Simulation summary

## Y4Co4Ga [C2/m, #12]
r2SCAN meta-GGA results
remark: the magnetic order is undecided
net magnetization: 0.4 μB/atom

## BaMn2V2O8 [I41/acd, #142], (101) surface
r2SCAN+U results
energy change upon H2O adsorption on a metal or metalloid ion: -1.02 eV
energy change upon NH3 adsorption on a metal or metalloid ion: -1.08 eV
adsorption energy difference (H2O minus NH3) at a metal or metalloid cation site: 0.06 eV

## Na3CuO2 [P42/mnm]
TASK results
calculated E_gap: 2.7 eV

## Pr2PtO4 [I4/mmm, #139]
HSE06 hybrid DFT results
remark: 4f levels left out
calculated E_gap: 0.9 eV

## ZnInAlS4 [P21/m, #11], elements: metals
r2SCAN+rVV10 results
lowest energy change on exchanging the positions of two dissimilar atoms: 0.03 eV

## HfNbO4 [I41md]
r2SCAN meta-GGA results
degree of flatness of the equilibrium particle shape: 1
weighted surface energy of the Wulff shape: 1.14 J/m^2

## pyrite-type MgSe2, (100) surface
r2SCAN meta-GGA results
E_surf: 0.4 J/m^2

## Mg16Hf7ZrO32 [C2/m, #12]
r2SCAN meta-GGA results
atomic volume: 13 Å^3/atom